Compound, Space group, Case, Method, Result
Sc2HfO, P63/mmc, -, vdW-DF3-opt1, theoretical electronic band gap 0.00 eV
ZnNbF6, P312, under 5 GPa pressure, r2SCAN, DOS within ~0.2 eV of E_F 1.360 states/eV per atom